Simulation summary

Compound, System, Method, Remark, C_Q(¹⁷O) [MHz]
a-InGaZnO4, "O atom (bonded to 3 In and 1 Ga; 3.61 Å from the defect) at interstitial H (charge -1; as H on metal; nearest metals Zn at 1.6 Å, Zn at 1.8 Å, In at 2.7 Å, In at 2.7 Å and Zn at 3.2 Å)", HSE06 on r2SCAN geometries, such values missed their lab check; a learned potential made the glass; usually not the lowest form at this charge; includes a lasting rearrangement of the glass, -1.35